Calculated properties

Formula & Space group & Functional & Remark & Result \\
\hline
C$_{2}$HCl$_{5}$ & P2$_{1}$/c & hybrid DFT (HSE06) & - & calculated smallest direct band-gap energy E$_{g}$,dir 6.18 eV; calculated E$_{g}$ (with SOC) 6.17 eV \\
Rb$_{3}$Zn$_{2}$PdF$_{9}$ (rubidium zinc palladium fluoride) & P-3m1 & DFT (r2SCAN) & - & electron density-of-states effective mass 3.5 m_0; CB effective density of states at 300 K 1.7e+20 per cm³; spacing of the two lowest conduction bands in the spin channel of the CBM 0.13 eV; effective hole mass 3.2 m_0; hole DOS mass m$_{dh}$ 7.8 m_0; N$_{v}$ at 300 K 5.4e+20 per cm³ \\
Fe$_{14}$CoGe (iron cobalt germanide) & Cmmm & DFT (r2SCAN) & - & electronic density of states at the Fermi level N(E$_{F}$) 0.49 per eV per atom \\
ScPd9Ga2 & P4/mmm & DFT (r2SCAN) & - & worst-axis ρ$_{0λ}$ 17.2 ×10⁻¹⁶ Ω m² \\
TiGaSb (titanium gallium antimonide) & P4/nmm & DFT (r2SCAN) & - & site-resolved magnetic moment (Ti) 0.36 Bohr magnetons \\
ZrPdCuZn & F-43m & DFT (r2SCAN) & - & λ$_{dip}$ (reflectance) 600 nm; reflectivity at the dip 34 % \\
intermetallic ScZr$_{2}$Ni$_{9}$ & P4/mmm & DFT (r2SCAN) & metallic, and in good metals electrons carry most of the heat & ratio of bulk modulus to shear modulus 2.05; longitudinal sound velocity 5.96 km/s; speed of sound (transverse waves) 3.24 km/s; mean sound velocity v$_{m}$ 3.61 km/s; Debye temperature T$_{D}$ 462 K; minimum lattice thermal conductivity κ$_{min}$ 1.3 W/(m·K) \\
intermetallic SrPt$_{4}$In$_{6}$ & I-42m & DFT (r2SCAN) & - & enthalpy of formation -0.69 eV/atom \\